amorphous gallium-zinc oxide (2:1 Ga:Zn), O atom (bonded to 2 Ga and 1 Zn; 2.05 Å from the defect) at an O vacancy (charge +2; the missing O was bonded to 2 Ga and 1 Zn; nearest metals Ga at 1.8 Å, Zn at 2.3 Å, Ga at 2.4 Å, Ga at 3.1 Å and Ga at 3.1 Å) | LAK on r2SCAN geometries (remark: such values missed their lab check; a learned potential made the glass) | C_Q(¹⁷O) 5.01 MHz